BaAl5 [P6/mmm], using the BaGa5 cell parameters / GGA-PBEsol / density of electronic states g(E) within roughly 0.2 eV on either side of the Fermi level: 0.447 states/eV per atom / intraband plasma frequency ωp (isotropic average): 5.856 eV / ab-plane unscreened plasma frequency: 6.737 eV / ħω_p,c: 3.476 eV / ρ0λ averaged over transport directions: 12.38 10⁻¹⁶ Ω m² / ρ0λ within the basal plane: 9.838 10⁻¹⁶ Ω m²
HfPd2 [Fddd] / WC / density of electronic states g(E) within roughly 0.2 eV on either side of the Fermi level: 0.301 states/eV per atom